Formula & Case & Theory & Remark & Mean phonon-defect scattering rate at 2 THz (force-constant perturbation only) [ns⁻¹] & Mean phonon-defect scattering rate at 3 THz (force-constant perturbation only) [ns⁻¹] & Mean phonon-defect scattering rate at 4 THz (force-constant perturbation only) [ns⁻¹] & Mean phonon-defect scattering rate at 6 THz (force-constant perturbation only) [ns⁻¹] & Mean phonon-defect scattering rate at 8 THz (force-constant perturbation only) [ns⁻¹] & Mean phonon-defect scattering rate at 12 THz (force-constant perturbation only) [ns⁻¹] \\
\hline
3C-carborundum & C-site La, 1×10²⁰ cm⁻³ defects in the +3 charge state, La displaced from the lattice site on relaxation, without phonon–carrier scattering & HSE06 (partly with r2SCAN force constants) + T-matrix and Boltzmann transport & the same calculation in r2SCAN missed its lab check on dopants that give free carriers; the defect's scattering is probably a little low; from a small supercell, whose images affect the defect strongly & 0.58 & 4.5 & 54 & 180 & 230 & 210 \\